compound; space group; functional; magnetic moment [μB per atom]
triclinic Y4CoSc3W4O24; P1, #1; r2SCAN+rVV10; 0.00
hexagonal PdHg; P6_3/mmc, #194; r2SCAN meta-GGA; 0.00